First-principles data

With HSE06, we obtain for a germanium-for-silicon substitution adjacent to a boron-for-silicon substitution (Ge$_{\mathrm{Si}}$–B$_{\mathrm{Si}}$) in 4H-silicon carbide (4H polytype, charge 0, spin 1/2, on the hexagonal site of Si and the hexagonal site of Si, about C1 symmetry, nucleus: B with 3 C at 1.64 to 1.67 Å, part of the defect, 2.42 Å from the atom with the most spin) (remark: in a test radical the isotropic part was over 25% off the all-electron value) an isotropic hyperfine parameter a for ¹¹B of -2.37 MHz and a b(¹¹B) (A∥ = a + 2b) of 1.93 MHz. With DD-PBE0 on HSE06 geometries, we obtain for antisite nitrogen on the boron sublattice adjacent to a magnesium-for-boron substitution (N$_{\mathrm{B}}$–Mg$_{\mathrm{B}}$) in h-boron nitride (P6$_3$/mmc, no. 194) (at the measured lattice, charge +2, spin 1/2, about C1 symmetry, nucleus: B with 3 N at 1.43 to 1.44 Å, 1.43 Å from the atom with the most spin) an isotropic hyperfine parameter a for ¹¹B of -19.8 MHz, a b(¹¹B) (A∥ = a + 2b) of 4.06 MHz, a ¹¹B quadrupolar coupling constant C$_Q$ of 3.75 MHz and a N↑ − N↓ in the atom's Voronoi cell of -0.002 electrons. With PBEsol on HSE06 geometries, we obtain for a boron-for-silicon substitution adjacent to an aluminum-for-silicon substitution (B$_{\mathrm{Si}}$–Al$_{\mathrm{Si}}$) in sinoite (disilicon dinitride oxide) (charge 0, spin 1, about C1 symmetry, nucleus: B with 1 O at 1.44 Å and 3 N at 1.54 to 1.66 Å, part of the defect, 1.58 Å from the atom with the most spin) an isotropic hyperfine parameter a for ¹¹B of -11.9 MHz, a b(¹¹B) (A∥ = a + 2b) of 0.66 MHz, a ¹¹B quadrupolar coupling constant C$_Q$ of 0.63 MHz and a N↑ − N↓ in the atom's Voronoi cell of -0.014 electrons.